Computed values

* N_O in low-density a-InGaZnO4 (5.53 g/cm³), charge -1, as a nitride ion, with N bonded to Ga at 1.84 Å, Zn at 1.96 Å, Zn at 2.08 Å, In at 2.12 Å: r2SCAN (remark: a learned potential made the glass) ω_max of the defect (harmonic, host fixed) 750 1/cm, QTAIM charge of that N atom -1.56 e
* N occupying the oxygen site in amorphous 3:2:1 In-Ga-Zn oxide, charge -1, as a nitride ion, with N bonded to Ga at 1.88 Å, Zn at 1.97 Å, In at 2.13 Å, In at 2.16 Å: r2SCAN (remark: a learned potential made the glass) ω_max of the defect (harmonic, host fixed) 712 1/cm, QTAIM charge of that N atom -1.56 e
* substitutional F on the O site in amorphous In-Zn-O (In:Zn = 5:1), total charge +1, fluoride configuration, first shell of F: 3 In at 2.15, 2.19 and 2.26 Å: r2SCAN (remark: a learned potential made the glass; a lower form of another sort isn't counted) ω_max of the defect (harmonic, host fixed) 433 1/cm, QTAIM charge of that F atom -0.79 e
* one added water molecule (whole or as two hydroxyls) in amorphous In-Ga oxide (In:Ga = 3:1), charge 0, as two hydroxyls, with O bonded to Ga at 1.94 Å, In at 2.18 Å, and O bonded to In at 2.21 Å, In at 2.23 Å: r2SCAN (remark: a learned potential made the glass) ω_max of the defect (harmonic, host fixed) 3721 1/cm, average Bader effective charge of the O in question -1.28 e